Calculated properties

| crystal | space group | case | functional | mean atomic volume [Å3/atom] |
|---|---|---|---|---|
| Cd4HgZnS6 | Cm | - | DFT (PBE) | 25.2 |
| Mn₂FeTe₃ | R32 | -0.75% (0001) biaxial strain | DFT (PBE) | 20.9 |
| CdZn₂SeTe₂ | Cm | - | DFT (PBEsol) | 27.8 |
| SnGe | Imm2 | +3.6% uniaxial strain parallel to [010] | GFN1-xTB (tight binding) | 28.6 |